Relaxed structures from a DFT study of B substituting for Si at the coincidence interface of tetragonal MoSi2(110) with N-terminated wurtzite AlN(000-1)

They can include metastable forms and reference structures, such as a clean host or a free molecule. Learned potentials proposed many of the starting structures, and made any amorphous part.

A slab (Al36BMo27N36Si53, net moment 6.1 μB), relaxed in r2SCAN with the first 30 atoms held:
153
Lattice="9.0347 0 0 4.4959 7.8367 0 0 0 37.78" pbc="T T F"
N 1.298 1.207 13.974
N 8.833 3.816 14.021
N 7.306 6.453 14.024
N 4.281 1.218 14.091
N 7.326 1.229 14.098
N 2.79 3.796 14.084
N 5.795 3.817 14.109
N 4.314 6.432 14.093
N 10.301 6.428 14.138
Al 2.757 0.34 14.695
Al 8.858 0.356 14.735
Al 10.304 2.911 14.682
Al 5.811 0.359 14.801
Al 4.296 2.95 14.805
Al 7.338 2.995 14.759
Al 8.756 5.531 14.757
Al 5.85 5.563 14.759
Al 11.84 5.551 14.793
Si 12.154 7.495 17.202
Mo 0.936 0.997 17.265
Si 7.702 2.291 17.278
Si 9.954 3.616 17.256
Mo 7.682 4.904 17.3
Si 5.426 6.222 17.276
Si 9.951 6.218 17.268
Si 7.698 7.517 17.259
Mo 5.437 1.001 17.413
Si 3.211 2.314 17.371
Si 5.39 3.575 17.36
Mo 3.178 4.898 17.41
N 5.815 0.337 6.5
N 10.325 2.952 6.503
N 5.798 5.563 6.503
N 4.301 2.95 6.748
N 7.312 2.95 6.75
N 11.822 5.564 6.749
N 2.804 0.339 6.754
N 8.824 0.337 6.755
N 8.813 5.564 6.752
Al 4.383 1.169 7.102
Al 7.246 1.169 7.107
Al 1.295 1.293 7.095
Al 2.726 3.784 7.099
Al 8.889 3.782 7.097
Al 5.806 3.905 7.101
Al 4.363 6.392 7.105
Al 7.233 6.392 7.099
Al 10.318 6.519 7.108
N 1.294 1.206 9.038
N 4.314 1.214 9.041
N 7.317 1.212 9.046
N 2.803 3.83 9.04
N 5.807 3.82 9.04
N 8.812 3.826 9.038
N 4.29 6.432 9.046
N 7.308 6.433 9.039
N 10.322 6.437 9.047
Al 2.809 0.339 9.621
Al 8.819 0.335 9.634
Al 4.303 2.952 9.643
Al 7.31 2.951 9.641
Al 10.327 2.956 9.615
Al 5.799 5.561 9.637
Al 8.817 5.566 9.637
Al 5.815 0.338 9.658
Al 11.822 5.565 9.658
N 2.812 0.34 11.526
N 8.813 0.332 11.546
N 10.33 2.957 11.522
N 8.819 5.568 11.546
N 5.814 0.336 11.581
N 4.303 2.951 11.559
N 7.306 2.951 11.557
N 5.797 5.557 11.553
N 11.819 5.565 11.581
Al 1.296 1.209 12.088
Al 8.822 3.824 12.129
Al 7.308 6.438 12.132
Al 4.303 1.213 12.172
Al 7.32 1.215 12.182
Al 2.796 3.818 12.166
Al 5.803 3.821 12.177
Al 4.298 6.434 12.18
Al 10.311 6.432 12.21
Si 4.323 0.34 19.537
Si 8.851 0.348 19.476
Si 2.034 1.633 19.53
Si 6.561 1.637 19.537
Mo 8.826 2.95 19.547
Si 6.575 4.264 19.534
Si 11.087 4.262 19.535
Si 4.291 5.558 19.536
Si 8.802 5.552 19.5
Mo 6.556 6.869 19.548
Mo 4.305 2.948 19.616
Mo 11.077 6.87 19.571
Mo 0.923 0.989 21.814
Mo 5.442 0.99 21.836
Si 3.188 2.301 21.808
Si 7.711 2.302 21.793
Si 5.43 3.6 21.816
Si 9.939 3.598 21.798
Mo 3.175 4.911 21.834
Mo 7.694 4.91 21.823
Si 5.443 6.225 21.799
Si 9.957 6.222 21.792
Si 7.671 7.511 21.802
Si 12.187 7.513 21.789
Si 8.841 0.339 24.048
Si 2.046 1.635 24.043
Si 4.325 0.341 24.076
Si 6.557 1.635 24.065
Mo 8.83 2.945 24.085
Mo 4.309 2.956 24.086
Si 6.586 4.269 24.076
Si 11.09 4.263 24.06
Si 4.291 5.558 24.067
Si 8.807 5.557 24.074
Mo 6.555 6.87 24.094
Mo 11.069 6.861 24.087
Mo 0.935 0.979 26.318
Mo 5.445 0.988 26.344
Si 3.189 2.297 26.303
Si 7.693 2.298 26.325
Si 5.441 3.603 26.314
Si 9.936 3.594 26.326
Si 12.184 7.515 26.295
Mo 3.179 4.911 26.365
Mo 7.691 4.915 26.359
Si 5.459 6.207 26.36
Si 9.945 6.222 26.37
Si 7.68 7.504 26.386
Si 8.933 0.3 28.439
Si 2.047 1.688 28.526
Mo 4.272 2.94 28.533
Mo 8.808 2.926 28.532
Si 4.379 0.247 28.647
Si 6.473 1.747 28.607
Si 6.634 4.224 28.638
Si 10.987 4.337 28.581
Si 4.322 5.442 28.576
Mo 11.103 6.923 28.569
Mo 6.562 6.849 28.694
Si 8.821 5.55 28.779
B 7.766 1.035 29.948
Si 3.415 1.178 30.592
Mo 3.212 3.732 30.649
Mo 3.964 6.789 30.585
Mo 0.846 1.333 30.673
Si 5.614 4.867 30.752
Si 9.652 3.79 30.868
Si 10.741 5.857 30.916
Si 6.439 7.016 31.381

A slab (Al36BMo27N36Si53, net moment 6.1 μB), relaxed in r2SCAN with the first 30 atoms held:
153
Lattice="9.0347 0 0 4.4959 7.8367 0 0 0 37.78" pbc="T T F"
N 1.298 1.207 13.974
N 8.833 3.816 14.021
N 7.306 6.453 14.024
N 4.281 1.218 14.091
N 7.326 1.229 14.098
N 2.79 3.796 14.084
N 5.795 3.817 14.109
N 4.314 6.432 14.093
N 10.301 6.428 14.138
Al 2.757 0.34 14.695
Al 8.858 0.356 14.735
Al 10.304 2.911 14.682
Al 5.811 0.359 14.801
Al 4.296 2.95 14.805
Al 7.338 2.995 14.759
Al 8.756 5.531 14.757
Al 5.85 5.563 14.759
Al 11.84 5.551 14.793
Si 12.154 7.495 17.202
Mo 0.936 0.997 17.265
Si 7.702 2.291 17.278
Si 9.954 3.616 17.256
Mo 7.682 4.904 17.3
Si 5.426 6.222 17.276
Si 9.951 6.218 17.268
Si 7.698 7.517 17.259
Mo 5.437 1.001 17.413
Si 3.211 2.314 17.371
Si 5.39 3.575 17.36
Mo 3.178 4.898 17.41
N 5.815 0.337 6.5
N 10.325 2.952 6.505
N 5.798 5.563 6.502
N 4.301 2.95 6.748
N 11.822 5.565 6.749
N 2.804 0.339 6.754
N 8.824 0.337 6.755
N 7.311 2.95 6.75
N 8.813 5.565 6.752
Al 4.383 1.169 7.102
Al 7.246 1.169 7.107
Al 1.295 1.293 7.095
Al 2.726 3.784 7.1
Al 8.888 3.782 7.097
Al 5.806 3.906 7.101
Al 4.364 6.392 7.106
Al 7.233 6.392 7.099
Al 10.318 6.52 7.108
N 1.294 1.206 9.038
N 4.314 1.214 9.042
N 7.317 1.212 9.047
N 2.803 3.83 9.041
N 5.807 3.82 9.04
N 8.812 3.826 9.038
N 4.29 6.432 9.046
N 7.308 6.433 9.039
N 10.322 6.437 9.048
Al 2.809 0.339 9.621
Al 8.819 0.335 9.634
Al 4.303 2.952 9.643
Al 7.31 2.951 9.641
Al 10.327 2.956 9.615
Al 5.799 5.561 9.637
Al 8.817 5.567 9.637
Al 5.815 0.338 9.658
Al 11.822 5.565 9.658
N 2.812 0.34 11.526
N 8.813 0.332 11.546
N 10.33 2.957 11.522
N 8.819 5.568 11.546
N 5.814 0.336 11.581
N 4.303 2.951 11.559
N 7.306 2.951 11.557
N 5.797 5.557 11.554
N 11.819 5.565 11.582
Al 1.296 1.209 12.087
Al 8.822 3.825 12.129
Al 7.309 6.438 12.132
Al 4.303 1.213 12.171
Al 7.32 1.215 12.183
Al 2.796 3.818 12.166
Al 5.803 3.821 12.177
Al 4.298 6.434 12.18
Al 10.311 6.432 12.21
Si 4.323 0.34 19.538
Si 8.851 0.349 19.478
Si 2.034 1.633 19.532
Si 6.562 1.638 19.538
Mo 8.826 2.95 19.544
Si 6.575 4.264 19.535
Si 11.087 4.262 19.536
Si 4.292 5.558 19.536
Si 8.802 5.553 19.501
Mo 6.556 6.869 19.545
Mo 4.305 2.948 19.615
Mo 11.077 6.871 19.569
Mo 0.923 0.99 21.812
Mo 5.443 0.991 21.831
Si 3.186 2.301 21.81
Si 7.712 2.303 21.795
Si 5.43 3.601 21.815
Si 9.94 3.598 21.798
Mo 3.175 4.912 21.829
Mo 7.695 4.911 21.818
Si 5.442 6.226 21.801
Si 9.958 6.223 21.795
Si 7.671 7.512 21.803
Si 12.19 7.515 21.791
Si 4.325 0.344 24.073
Si 8.841 0.34 24.059
Si 2.039 1.633 24.055
Si 6.559 1.638 24.064
Mo 8.83 2.946 24.081
Mo 4.307 2.957 24.077
Si 6.583 4.27 24.067
Si 11.092 4.264 24.06
Si 4.292 5.561 24.074
Si 8.808 5.558 24.073
Mo 6.554 6.872 24.088
Mo 11.074 6.864 24.08
Mo 0.926 0.972 26.347
Mo 5.445 0.99 26.32
Si 3.185 2.295 26.296
Si 7.699 2.3 26.325
Si 5.444 3.608 26.304
Si 9.944 3.596 26.327
Mo 7.687 4.921 26.346
Si 9.955 6.222 26.346
Si 12.189 7.517 26.324
Mo 3.186 4.911 26.355
Si 5.453 6.221 26.37
Si 7.678 7.512 26.377
Si 2.058 1.677 28.536
Mo 4.267 2.931 28.509
Mo 8.845 2.964 28.517
Mo 11.079 6.907 28.548
Si 4.391 0.274 28.63
Si 8.808 0.418 28.564
Si 6.49 1.736 28.608
Si 11.031 4.315 28.599
Si 4.37 5.426 28.579
Si 8.83 5.562 28.637
Si 6.647 4.22 28.678
Mo 6.578 6.866 28.71
Mo 4.08 6.729 30.585
Si 3.296 0.789 30.667
Si 7.438 1.154 30.666
Mo 0.924 1.297 30.723
Mo 3.349 3.625 30.66
Si 9.732 3.74 30.848
Si 5.944 5.108 30.843
Si 10.906 5.743 30.826
B 6.27 7.105 30.998

A slab (Al36BMo27N36Si53, net moment 6.1 μB), relaxed in r2SCAN with the first 30 atoms held:
153
Lattice="9.0347 0 0 4.4959 7.8367 0 0 0 37.78" pbc="T T F"
N 1.298 1.207 13.974
N 8.833 3.816 14.021
N 7.306 6.453 14.024
N 4.281 1.218 14.091
N 7.326 1.229 14.098
N 2.79 3.796 14.084
N 5.795 3.817 14.109
N 4.314 6.432 14.093
N 10.301 6.428 14.138
Al 2.757 0.34 14.695
Al 8.858 0.356 14.735
Al 10.304 2.911 14.682
Al 5.811 0.359 14.801
Al 4.296 2.95 14.805
Al 7.338 2.995 14.759
Al 8.756 5.531 14.757
Al 5.85 5.563 14.759
Al 11.84 5.551 14.793
Si 12.154 7.495 17.202
Mo 0.936 0.997 17.265
Si 7.702 2.291 17.278
Si 9.954 3.616 17.256
Mo 7.682 4.904 17.3
Si 5.426 6.222 17.276
Si 9.951 6.218 17.268
Si 7.698 7.517 17.259
Mo 5.437 1.001 17.413
Si 3.211 2.314 17.371
Si 5.39 3.575 17.36
Mo 3.178 4.898 17.41
N 5.815 0.337 6.5
N 10.325 2.952 6.505
N 5.798 5.563 6.502
N 4.301 2.95 6.748
N 11.822 5.565 6.749
N 2.804 0.339 6.754
N 8.824 0.337 6.755
N 7.311 2.95 6.75
N 8.813 5.565 6.752
Al 4.383 1.169 7.102
Al 7.246 1.169 7.107
Al 1.295 1.293 7.095
Al 2.726 3.784 7.099
Al 8.888 3.782 7.097
Al 5.806 3.906 7.101
Al 4.364 6.392 7.106
Al 7.234 6.392 7.099
Al 10.318 6.519 7.108
N 1.294 1.206 9.038
N 4.314 1.214 9.042
N 7.317 1.212 9.046
N 2.803 3.83 9.041
N 5.807 3.82 9.04
N 8.812 3.826 9.038
N 4.29 6.432 9.046
N 7.308 6.433 9.039
N 10.322 6.437 9.047
Al 2.809 0.339 9.621
Al 8.819 0.335 9.634
Al 4.303 2.952 9.643
Al 7.31 2.951 9.641
Al 10.327 2.956 9.615
Al 5.799 5.561 9.637
Al 8.817 5.567 9.637
Al 5.815 0.338 9.658
Al 11.822 5.565 9.658
N 2.812 0.34 11.526
N 8.813 0.332 11.546
N 10.33 2.957 11.522
N 8.819 5.568 11.546
N 5.814 0.336 11.581
N 4.303 2.951 11.559
N 7.306 2.951 11.557
N 5.797 5.557 11.554
N 11.819 5.565 11.581
Al 1.296 1.209 12.087
Al 8.822 3.825 12.129
Al 7.309 6.438 12.132
Al 4.303 1.213 12.171
Al 7.32 1.215 12.183
Al 2.796 3.818 12.166
Al 5.803 3.821 12.177
Al 4.298 6.434 12.18
Al 10.311 6.432 12.21
Si 4.323 0.341 19.538
Si 8.852 0.349 19.478
Si 2.035 1.633 19.532
Si 6.562 1.638 19.539
Mo 8.826 2.95 19.544
Si 6.575 4.263 19.535
Si 11.087 4.261 19.535
Si 4.292 5.558 19.535
Si 8.802 5.553 19.501
Mo 6.556 6.869 19.544
Mo 4.304 2.948 19.615
Mo 11.078 6.871 19.569
Mo 0.923 0.99 21.813
Mo 5.443 0.99 21.831
Si 3.187 2.3 21.815
Si 7.711 2.303 21.797
Si 5.429 3.6 21.817
Si 9.938 3.597 21.795
Mo 3.174 4.912 21.827
Mo 7.694 4.91 21.818
Si 5.443 6.225 21.798
Si 9.958 6.224 21.794
Si 7.673 7.513 21.801
Si 12.189 7.515 21.791
Si 11.085 4.261 24.049
Si 4.327 0.345 24.082
Si 8.842 0.341 24.058
Si 2.039 1.635 24.066
Si 6.556 1.635 24.067
Mo 8.825 2.947 24.081
Mo 4.309 2.953 24.081
Si 6.582 4.267 24.075
Si 4.291 5.558 24.062
Si 8.807 5.559 24.067
Mo 6.559 6.872 24.079
Mo 11.071 6.867 24.083
Mo 0.927 0.979 26.341
Si 3.188 2.303 26.317
Si 7.704 2.299 26.332
Si 5.448 3.597 26.329
Si 9.941 3.6 26.333
Mo 3.177 4.899 26.321
Mo 7.684 4.918 26.348
Si 5.459 6.221 26.314
Si 12.19 7.535 26.324
Mo 5.433 1 26.354
Si 9.942 6.225 26.352
Si 7.671 7.515 26.382
Si 4.236 5.649 28.398
Si 2.084 1.65 28.546
Mo 8.861 2.968 28.514
Mo 11.068 6.907 28.549
Si 8.818 0.424 28.626
Mo 4.325 2.973 28.583
Si 6.671 4.163 28.618
Si 11.021 4.327 28.593
Mo 6.534 6.835 28.629
Si 4.338 0.294 28.662
Si 6.541 1.683 28.669
Si 8.805 5.584 28.718
B 5.294 4.827 29.934
Mo 0.96 1.377 30.695
Mo 3.252 3.849 30.692
Mo 4.299 6.611 30.651
Si 7.248 0.711 30.771
Si 3.528 1.372 30.761
Si 9.757 3.864 30.795
Si 10.884 6.067 30.937
Si 6.832 7.129 31.137

A slab (Al36BMo27N36Si53, net moment 6.1 μB), relaxed in r2SCAN with the first 30 atoms held:
153
Lattice="9.0347 0 0 4.4959 7.8367 0 0 0 37.78" pbc="T T F"
N 1.298 1.207 13.974
N 8.833 3.816 14.021
N 7.306 6.453 14.024
N 4.281 1.218 14.091
N 7.326 1.229 14.098
N 2.79 3.796 14.084
N 5.795 3.817 14.109
N 4.314 6.432 14.093
N 10.301 6.428 14.138
Al 2.757 0.34 14.695
Al 8.858 0.356 14.735
Al 10.304 2.911 14.682
Al 5.811 0.359 14.801
Al 4.296 2.95 14.805
Al 7.338 2.995 14.759
Al 8.756 5.531 14.757
Al 5.85 5.563 14.759
Al 11.84 5.551 14.793
Si 12.154 7.495 17.202
Mo 0.936 0.997 17.265
Si 7.702 2.291 17.278
Si 9.954 3.616 17.256
Mo 7.682 4.904 17.3
Si 5.426 6.222 17.276
Si 9.951 6.218 17.268
Si 7.698 7.517 17.259
Mo 5.437 1.001 17.413
Si 3.211 2.314 17.371
Si 5.39 3.575 17.36
Mo 3.178 4.898 17.41
N 5.815 0.337 6.5
N 10.325 2.952 6.505
N 5.798 5.563 6.502
N 4.301 2.95 6.748
N 11.822 5.565 6.749
N 2.804 0.339 6.754
N 8.824 0.337 6.755
N 7.311 2.95 6.75
N 8.813 5.565 6.752
Al 4.383 1.169 7.102
Al 7.246 1.169 7.107
Al 1.295 1.293 7.096
Al 2.726 3.784 7.1
Al 8.888 3.782 7.097
Al 5.806 3.906 7.101
Al 4.364 6.392 7.106
Al 7.233 6.392 7.099
Al 10.318 6.519 7.108
N 1.294 1.206 9.038
N 4.314 1.214 9.042
N 7.317 1.212 9.046
N 2.803 3.83 9.041
N 5.807 3.82 9.04
N 8.812 3.826 9.039
N 4.29 6.432 9.046
N 7.308 6.433 9.039
N 10.322 6.437 9.048
Al 2.809 0.339 9.621
Al 8.819 0.335 9.634
Al 4.303 2.952 9.643
Al 7.31 2.951 9.641
Al 10.327 2.956 9.615
Al 5.799 5.561 9.637
Al 8.817 5.567 9.637
Al 5.815 0.338 9.658
Al 11.822 5.565 9.658
N 2.812 0.34 11.526
N 8.813 0.332 11.546
N 10.33 2.957 11.522
N 8.819 5.568 11.546
N 5.814 0.336 11.581
N 4.303 2.951 11.559
N 7.306 2.951 11.557
N 5.797 5.557 11.554
N 11.819 5.565 11.582
Al 1.296 1.209 12.087
Al 8.822 3.825 12.129
Al 7.309 6.438 12.132
Al 4.303 1.213 12.172
Al 7.32 1.215 12.183
Al 2.796 3.818 12.166
Al 5.803 3.821 12.177
Al 4.298 6.434 12.18
Al 10.311 6.432 12.21
Si 4.323 0.341 19.538
Si 8.851 0.349 19.478
Si 2.034 1.634 19.531
Si 6.561 1.638 19.538
Mo 8.826 2.95 19.545
Si 6.575 4.264 19.535
Si 11.087 4.262 19.536
Si 4.292 5.558 19.536
Si 8.802 5.553 19.5
Mo 6.556 6.87 19.545
Mo 4.304 2.948 19.615
Mo 11.077 6.871 19.569
Mo 0.923 0.99 21.811
Mo 5.443 0.991 21.833
Si 3.187 2.301 21.808
Si 7.71 2.303 21.796
Si 5.43 3.601 21.816
Si 9.937 3.598 21.801
Mo 3.175 4.913 21.831
Mo 7.694 4.912 21.818
Si 5.443 6.227 21.8
Si 9.957 6.223 21.793
Si 7.672 7.513 21.805
Si 12.188 7.516 21.791
Si 4.327 0.345 24.081
Si 8.84 0.343 24.056
Si 2.043 1.636 24.051
Si 6.559 1.637 24.072
Mo 8.828 2.945 24.079
Mo 4.309 2.954 24.078
Si 6.587 4.269 24.07
Si 11.089 4.263 24.056
Si 4.293 5.562 24.067
Si 8.808 5.559 24.072
Mo 6.557 6.874 24.088
Mo 11.068 6.867 24.083
Mo 0.932 0.974 26.325
Si 3.193 2.297 26.306
Si 5.44 3.613 26.291
Si 9.934 3.594 26.315
Mo 3.183 4.905 26.344
Mo 7.686 4.919 26.34
Si 12.187 7.519 26.305
Mo 5.458 1.004 26.37
Si 7.671 2.287 26.363
Si 5.46 6.213 26.361
Si 9.947 6.22 26.357
Si 7.681 7.509 26.396
Si 8.884 0.355 28.489
Si 2.048 1.687 28.522
B 6.433 1.835 28.461
Mo 4.325 2.916 28.519
Mo 8.83 2.943 28.492
Si 4.332 5.434 28.543
Mo 11.089 6.906 28.529
Si 4.424 0.273 28.628
Si 6.631 4.112 28.581
Si 11.005 4.33 28.563
Si 8.809 5.556 28.729
Mo 6.558 6.838 28.689
Si 7.387 1.247 30.175
Si 3.426 1.174 30.572
Mo 3.232 3.73 30.639
Mo 4 6.749 30.561
Mo 0.883 1.324 30.69
Si 5.642 4.827 30.689
Si 9.661 3.784 30.803
Si 10.765 5.844 30.85
Si 6.476 6.978 31.326

A slab (Al36BMo27N36Si53, net moment 6.1 μB), relaxed in r2SCAN with the first 30 atoms held:
153
Lattice="9.0347 0 0 4.4959 7.8367 0 0 0 37.78" pbc="T T F"
N 1.298 1.207 13.974
N 8.833 3.816 14.021
N 7.306 6.453 14.024
N 4.281 1.218 14.091
N 7.326 1.229 14.098
N 2.79 3.796 14.084
N 5.795 3.817 14.109
N 4.314 6.432 14.093
N 10.301 6.428 14.138
Al 2.757 0.34 14.695
Al 8.858 0.356 14.735
Al 10.304 2.911 14.682
Al 5.811 0.359 14.801
Al 4.296 2.95 14.805
Al 7.338 2.995 14.759
Al 8.756 5.531 14.757
Al 5.85 5.563 14.759
Al 11.84 5.551 14.793
Si 12.154 7.495 17.202
Mo 0.936 0.997 17.265
Si 7.702 2.291 17.278
Si 9.954 3.616 17.256
Mo 7.682 4.904 17.3
Si 5.426 6.222 17.276
Si 9.951 6.218 17.268
Si 7.698 7.517 17.259
Mo 5.437 1.001 17.413
Si 3.211 2.314 17.371
Si 5.39 3.575 17.36
Mo 3.178 4.898 17.41
N 5.815 0.337 6.499
N 10.325 2.952 6.506
N 5.798 5.563 6.502
N 4.301 2.95 6.748
N 11.822 5.565 6.749
N 2.804 0.339 6.754
N 8.823 0.337 6.755
N 7.311 2.95 6.75
N 8.813 5.565 6.752
Al 4.383 1.169 7.102
Al 7.246 1.169 7.107
Al 1.295 1.293 7.095
Al 2.726 3.784 7.1
Al 8.888 3.782 7.097
Al 5.806 3.906 7.101
Al 4.364 6.392 7.106
Al 7.234 6.392 7.099
Al 10.318 6.52 7.108
N 1.294 1.206 9.038
N 4.314 1.214 9.042
N 7.317 1.212 9.046
N 2.803 3.83 9.041
N 5.807 3.82 9.04
N 8.812 3.826 9.038
N 4.29 6.432 9.046
N 7.308 6.433 9.039
N 10.322 6.437 9.047
Al 2.809 0.339 9.621
Al 8.819 0.335 9.634
Al 4.303 2.952 9.643
Al 7.31 2.951 9.641
Al 10.327 2.956 9.615
Al 5.799 5.561 9.637
Al 8.817 5.567 9.637
Al 5.815 0.338 9.658
Al 11.822 5.565 9.658
N 2.812 0.34 11.526
N 8.813 0.332 11.546
N 10.33 2.957 11.522
N 8.819 5.568 11.546
N 5.814 0.336 11.581
N 4.303 2.951 11.559
N 7.306 2.951 11.557
N 5.797 5.557 11.554
N 11.819 5.565 11.582
Al 1.296 1.209 12.087
Al 8.822 3.825 12.129
Al 7.309 6.438 12.132
Al 4.303 1.213 12.171
Al 7.32 1.215 12.183
Al 2.796 3.818 12.166
Al 5.803 3.821 12.177
Al 4.298 6.434 12.18
Al 10.311 6.432 12.21
Si 4.323 0.34 19.538
Si 8.851 0.348 19.478
Si 2.034 1.633 19.531
Si 6.562 1.637 19.538
Mo 8.826 2.95 19.545
Si 6.575 4.263 19.535
Si 11.087 4.262 19.536
Si 4.292 5.558 19.536
Si 8.802 5.553 19.501
Mo 6.556 6.869 19.545
Mo 4.305 2.948 19.615
Mo 11.077 6.87 19.57
Mo 0.922 0.989 21.812
Mo 5.443 0.99 21.833
Si 3.187 2.3 21.81
Si 7.711 2.302 21.796
Si 5.431 3.6 21.815
Si 9.939 3.598 21.798
Mo 3.175 4.911 21.83
Mo 7.695 4.911 21.819
Si 5.443 6.225 21.8
Si 9.958 6.223 21.794
Si 7.671 7.511 21.803
Si 12.189 7.514 21.791
Si 4.325 0.341 24.075
Si 8.839 0.338 24.056
Si 2.039 1.631 24.053
Si 6.559 1.635 24.069
Mo 8.829 2.945 24.081
Mo 4.309 2.954 24.077
Si 6.585 4.27 24.073
Si 11.089 4.264 24.057
Si 4.293 5.56 24.067
Si 8.809 5.559 24.072
Mo 6.554 6.872 24.09
Mo 11.072 6.864 24.084
Mo 0.916 0.981 26.337
Mo 5.439 0.988 26.339
Si 3.183 2.296 26.286
Si 7.708 2.301 26.331
Si 5.447 3.608 26.302
Si 9.937 3.592 26.326
Mo 3.183 4.907 26.345
Mo 7.694 4.909 26.344
Si 12.19 7.517 26.326
Si 5.452 6.215 26.367
Si 9.946 6.219 26.363
Si 7.673 7.505 26.387
Si 2.12 1.618 28.489
Mo 4.28 2.931 28.499
Si 11.023 4.312 28.54
Mo 11.085 6.909 28.545
Si 8.833 0.395 28.581
Si 6.508 1.723 28.582
Mo 8.857 2.97 28.594
Si 6.65 4.216 28.631
Si 4.343 5.437 28.567
Si 4.373 0.257 28.669
Mo 6.538 6.843 28.681
Si 8.829 5.57 28.754
B 10.127 3.68 30.468
Si 7.464 1.144 30.627
Mo 1.022 1.434 30.625
Mo 4.031 6.703 30.59
Si 3.585 1.203 30.735
Mo 3.293 3.703 30.651
Si 5.765 4.885 30.783
Si 10.734 5.678 30.775
Si 6.545 7.066 31.296
